Simulation summary

* CH3CH(CH3)CHC(CH3)CH3* → CH3C(CH3)CHC(CH3)CH3* + H* on Ru(10-15): rev-vdW-DF2 (remark: this method missed its lab check) energy barrier for the surface reaction from the adsorbed initial state 0.18 eV, ETS − E(gas-phase reactant) -1.79 eV
* the reaction SiH3N(CH3)2* → N(CH3)2* + SiH3* on Mo(110): r2SCAN+rVV10//rev-vdW-DF2 (remark: the same calculation in rev-vdW-DF2 missed its lab check; it probably has a faster way to split) energy barrier for the surface reaction from the adsorbed initial state 0.53 eV, ETS − E(gas-phase reactant) -2.81 eV